compound  space group  case  theory  remark  result
a-SiO2 (4.1 OH/nm²)  -  C atom (in C2H4; bonded to 2 H and C, and to O of the surface) of reacted C2H4 (inserted into a surface Si-O bond), coverage 0.69 per nm²  PBEsol ΔSCF on r2SCAN+rVV10 geometries  its lab check passed, but had no case like this; one small patch, and a learned potential made the glass; the surface is metastable, as it has a lower form; other products may be lower  C 1s XPS binding energy referred to the vacuum level of the surface before adsorption and calibrated to a single measured peak 292.40 eV
amorphous indium zinc oxide with an atomic In:Zn ratio of 1:3  -  O vacancy (charge +1; the missing O was bonded to 1 In and 3 Zn; nearest metals In at 1.9 Å, Zn at 2.0 Å, Zn at 2.1 Å, Zn at 2.3 Å and Zn at 3.4 Å)  r²SCAN  not checked against measurements; a learned potential made the glass; it may ionize in a larger cell; this form is never the stable one in HSE06  standard deviation σ of the entire In, Ga and H hyperfine pattern in ESR 317.1 mT; second-moment width √M2 of the full In, Ga and H ESR hyperfine envelope omitting the nucleus with the largest share of M2 18.1 mT; fractional spin participation ratio in a supercell of approximately 150 atoms 0.068
amorphous gallium zinc oxide with an atomic Ga:Zn ratio of 1:5  -  Zn atom (bonded to 3 O; 2.92 Å from the defect) at an O vacancy holding one H (charge +1; as H on metal; the missing O was bonded to 1 Ga and 2 Zn; nearest metals Ga at 1.9 Å, Zn at 2.0 Å, Zn at 2.6 Å, Zn at 2.8 Å and Zn at 2.9 Å)  HSE06 on r2SCAN geometries  such values missed their lab check; a learned potential made the glass; includes a lasting rearrangement of the glass  ⁶⁷Zn C_Q 48.5 MHz
amorphous InGaZnO4  -  O atom (bonded to 1 In, 1 Ga and 2 Zn; 2.99 Å from the defect) at interstitial H (charge +1; as a hydroxyl; nearest metals Ga at 2.4 Å, Zn at 2.5 Å, Zn at 2.7 Å, Zn at 2.8 Å and Ga at 3.0 Å)  HSE06 on r2SCAN geometries  such values missed their lab check; a learned potential made the glass  ¹⁷O QCC (C_Q) -2.47 MHz
an isolated pair of neutral Mg atoms  -  lowest electronic state found, the interaction energy over the bare nuclei's repulsion  scalar-relativistic r2SCAN  not checked against measurements  Coulomb screening factor for atoms 2.4 Å apart 0.00115; Coulomb screening factor for atoms 2.6 Å apart 0.000578; Coulomb screening factor for atoms 2.8 Å apart 0.000207; Coulomb screening factor for atoms 3 Å apart -1.76e-05; Coulomb screening factor for atoms 3.25 Å apart -0.000161
non-crystalline In–Ga–Zn oxide with [In]:[Ga]:[Zn] = 5:1:3  -  O atom (bonded to 3 In and 1 Zn; 3.83 Å from the defect) at interstitial H (charge +1; as a hydroxyl; nearest metals In at 2.5 Å, In at 2.6 Å, In at 2.7 Å, In at 2.7 Å and In at 3.0 Å)  r²SCAN  such values missed their lab check; a learned potential made the glass  ¹⁷O QCC (C_Q) 3.59 MHz; EFG tensor asymmetry 0.31
addition MoO2F2(g) + H2(g) → Mo(OH)2F2(g)  -  -  transition-state theory with Eckart tunneling on r2SCAN-D4//ωB97X-D3(BJ)  not checked against measurements; needs a change of spin, so may be far slower; may be far slower at low pressure; a path in another spin may be far faster  decadic logarithm of the infinite-pressure rate coefficient in cm³ s⁻¹ molecule⁻¹ for the singlet route at 100 °C -38.0; decadic logarithm of the infinite-pressure rate coefficient in cm³ s⁻¹ molecule⁻¹ for the singlet route at 200 °C -33.1; decadic logarithm of the infinite-pressure rate coefficient in cm³ s⁻¹ molecule⁻¹ for the singlet route at 300 °C -29.6; decadic logarithm of the infinite-pressure rate coefficient in cm³ s⁻¹ molecule⁻¹ for the singlet route at 400 °C -27.2
ClF3 adsorbed on Mo(110), with half a layer of O in threefold hollows (2×1)  -  coverage 0.89 per nm², reacted: split into Cl (on Mo) and 3 × F (on Mo), 3 Cl-F bonds opened  r2SCAN+rVV10  -  min. d(Cl–Mo), adsorbate Cl to surface Mo 2.47 angstrom; min. d(F–Mo), adsorbate F to surface Mo 2.07 angstrom
nickel monoaluminide  Pm-3m, #221  substitutional molybdenum impurity at the aluminum site (Mo_Al)  RPBE + defect scattering theory  not checked against measurements  specific residual resistivity (dilute limit) 17.7 μΩ cm per at.%
polar orthorhombic (Pca21) HfO2 with Zr on 25% of the cation sites  -  stress-free, one quasi-random Hf24Zr8O64 cell, uniform polarization reversal through the tetragonal structure  r2SCAN+rVV10  -  volume per cation at the transition state 33.32 Å3; computed VBM–CBM gap (at the transition state) 5.01 eV
V4P3  Cmcm, #63  -  optB88-vdW//rev-vdW-DF2  not checked against measurements  formation enthalpy at 298 K including harmonic vibrational contributions, with solid V and black phosphorus as reference states -0.827 eV atom⁻¹
reaction [Cu(H2O)6]²⁺ + H3SiO4⁻ ⇌ [Cu(H3SiO4)(H2O)5]⁺ + H2O in aqueous solution  -  ligand, in any protonation state: silicate  r2SCAN-D4/SMD//B3LYP-D4 with no outer waters  the same calculation in ωB97M-V/SMD missed its lab check; the method's mean absolute error on like measurements is 8.8 log units  log₁₀ K_bind (25 °C) 13.7
a 3-layer stack of WSe2 in AbA BcB AbA stacking  -  sites lettered from the bottom, anions in capitals  optB86b-vdW  not checked against measurements  lattice constant set equal to that of the freestanding monolayer 3.297 angstrom; Eb per interface 24.75 meV/Å²; electrostatic potential step Δφ across the slab (vacuum above minus below) 0.0 mV; vertical 2D polarization (up is positive) 0.000 pC/m
the reaction Al(CH3)3Cl* + RuCl3* → Al(CH3)2Cl* + Ru(CH3)Cl3* on Al-terminated RuAl(100)  -  -  harmonic transition-state theory on r2SCAN+rVV10//rev-vdW-DF2  the same calculation in rev-vdW-DF2 missed its lab check on barriers; an adsorbate has partly split; a bond is so stretched that an adsorbate may be little more than its pieces; close to its periodic image, so may depend on the cell's size; the barrier may be far too high, as the path may not begin at the reactant's lowest pose; only an estimate, as no saddle converged  log₁₀(k1/s⁻¹), forward step, per site with θ = 1 for each adsorbed reactant, T = 200 °C 1.5; log₁₀(k1/s⁻¹), forward step, per site with θ = 1 for each adsorbed reactant, T = 300 °C 3.2; log₁₀(k1/s⁻¹), forward step, per site with θ = 1 for each adsorbed reactant, T = 400 °C 4.5
rhodium  Fm-3m, #225  freestanding 0.76-nm-thick (100)-oriented thin film, 4 atomic layers, with 6.9 N atoms/nm² adsorbed in an ordered layer on the top face, 300 K, current along [001]  r²SCAN  not checked against measurements  conductance per unit width in the ballistic limit (Fermi energy shifted by -0.2 eV) 14.2 G₀/nm; conductance per unit width in the ballistic limit (Fermi energy shifted by -0.1 eV) 15.5 G₀/nm; conductance per unit width in the ballistic limit (Fermi energy shifted by +0.1 eV) 12.4 G₀/nm; conductance per unit width in the ballistic limit (Fermi energy shifted by +0.2 eV) 13.3 G₀/nm
an isolated pair of neutral Tc and Ta atoms  -  lowest electronic state found  scalar-relativistic r2SCAN  -  energy of the next electron configuration found above the lowest at 1.5 Å separation 0.81 eV; energy of the next electron configuration found above the lowest at 2 Å separation 0.81 eV
dissociation of gaseous P(O)H⁺ into PO and H⁺  -  -  ωB97M-V//ωB97X-D3(BJ)  not checked against measurements  dissociation energy at 0 K 5.96 eV
gas-phase silylation Ni(acac)2 + SiH4 → Ni(SiH3)(acac) + Hacac  -  Hacac: acetylacetone (enol), acac: acetylacetonate  transition-state theory with Eckart tunneling on ωB97M-V//ωB97X-D3(BJ) (ωB97X-V for some structures)  not checked against measurements; a ground state's spin is unsure  log10 of the bimolecular rate constant in cm³/(molecule·s) at 100 °C (high-pressure limit) -33.4; log10 of the bimolecular rate constant in cm³/(molecule·s) at 200 °C (high-pressure limit) -29.1; log10 of the bimolecular rate constant in cm³/(molecule·s) at 300 °C (high-pressure limit) -26.2; log10 of the bimolecular rate constant in cm³/(molecule·s) at 400 °C (high-pressure limit) -24.2
Ga2O3 in the amorphous state  -  Ga atom (bonded to 4 O and 1 H; to 5 O without the defect; 1.86 Å from the defect) at an O vacancy holding one H (charge -1; as H on metal; the missing O was bonded to 4 Ga; nearest metals Ga at 1.9 Å, Ga at 2.1 Å, Ga at 2.2 Å, Ga at 2.3 Å and Ga at 3.2 Å)  HSE06 on r2SCAN geometries  such values missed their lab check; a learned potential made the glass; metals trap two of the electrons, and in HSE06 such forms are almost never as stable as charge +1; the sign means little, as η is near 1  C_Q (e²qQ/h) of ⁷¹Ga 8.4 MHz
Al_Ti at the 90° head-to-tail (101) DW in tetragonal PbTiO3  -  charge -1, defect at (0.5, 0.5, 0.5) of the non-polar parent's cell, one defect per 89 Å² of wall  r2SCAN+rVV10  -  shortest aluminum bond at the most stable domain-wall position 1.83 angstrom; Al Bader charge at the energetically favoured wall site 2.59 e; d_min(Al) in the preferred domain 1.80 angstrom; Bader charge of Al in its preferred domain 2.59 e
(11-20)-oriented α-AlF3  -  reaction Al* + F* + SiCl4(g) → AlCl* + SiFCl3(g) at a top Al atom (originally bonded to 5 F), 1.39 nm² cell  ωB97M-V//r2SCAN+rVV10  not checked against measurements  reaction energy for uptake of the ligand -0.28 eV
reaction NbOCl2(g) → NbCl2(g) + O(g)  -  -  ωB97M-V//ωB97X-D3(BJ)  not checked against measurements  dissociation energy at 0 K 7.22 eV
the gas-phase ion-pair formation e⁻ + AlCl2(OSiMe3) → AlCl(OSiMe3)⁺ (rearranged) + Cl⁻ + e⁻  -  -  ωB97M-V//ωB97X-D3(BJ)  not checked against measurements  thermochemical threshold at 0 K 8.15 eV
beta-silicon nitride  -  carbon interstitial defect (C_i), net spin 1 μB at charge +1 and 2 μB at charge 0, in a metastable form at charge 0  HSE  such values missed their lab check  Franck–Condon relaxation energy in charge state +1 after a vertical transition from charge state 0 1.44 eV; HR factor, q = +1, starting at the q = 0 geometry 17; effective mode energy in charge state +1, one-dimensional +1/0 configuration coordinate 81 meV; effective mode energy in charge state 0, one-dimensional +1/0 configuration coordinate 46 meV; luminescence band width at 0 K for capture of a hole by the defect with charge 0 0.44 eV